Task: estimate the r2SCAN meta-GGA result for the (2 1 2) facet of Pt2NiAl (P4/mmm).
Answer: E_vac − E_F 4.79 eV

Task: estimate the r2SCAN+rVV10 result for the (01-12) facet of CdSn2As2 (R-3m).
Answer: E_vac − E_F 4.26 eV

Q: What does r2SCAN meta-GGA give for the (111) surface of Tm (Fm-3m)?
A: The E_vac − E_F is 3.43 eV.
Experimentally, Tm (P63/mmc) has a work function of 3.1 eV (polycrystal).

Task: estimate the r2SCAN meta-GGA result for the (0001) facet of Sr2Th3Sn3C (P63/mcm).
Answer: E_vac − E_F 2.60 eV

Q: What does r2SCAN meta-GGA give for the (1 0 0) facet of Mn2FeRh4Sn (Pmmn)?
A: The E_vac − E_F is 4.56 eV.

Task: estimate the r2SCAN meta-GGA result for the (0001) facet of Hf4SbN4Te (P-3m1).
Answer: E_vac − E_F 5.02 eV

Task: estimate the r2SCAN+rVV10 result for the (0001) facet of CdIn4As4Te (P-3m1).
Answer: E_vac − E_F 6.22 eV

Task: estimate the r2SCAN meta-GGA result for the (2-1-11) facet of CeGeAsO6 (P312).
Answer: E_vac − E_F 5.18 eV

Task: estimate the r2SCAN+D4 result for the (0001) surface of AlTiTeSe2Cl (P-3m1).
Answer: E_vac − E_F 6.53 eV

Task: estimate the r2SCAN meta-GGA result for the (10-12) facet of PdPt3Sn4 (P-3m1).
Answer: E_vac − E_F 4.62 eV

Q: What does r2SCAN meta-GGA give for the (2-1-11) surface of Ru3B (P-31m)?
A: The E_vac − E_F is 5.10 eV.

Q: What does r2SCAN+rVV10 give for the (0 0 1) facet of PdAg2 (I4/mmm)?
A: The E_vac − E_F is 4.41 eV.

Task: estimate the r2SCAN meta-GGA result for the (1 1 0) facet of Fe5GeSi2 (Cmcm).
Answer: E_vac − E_F 4.93 eV

Q: What does r2SCAN meta-GGA give for the (0 0 1) facet of Y4Pt9Al24 (C2/m)?
A: The E_vac − E_F is 4.43 eV.

Task: estimate the r2SCAN meta-GGA result for the (1 0 0) facet of Cu17AlP9 (I-4m2).
Answer: E_vac − E_F 5.00 eV

Q: What does r2SCAN meta-GGA give for the (2 1 0) facet of Ho3Pt2 (P4/mbm)?
A: The E_vac − E_F is 2.99 eV.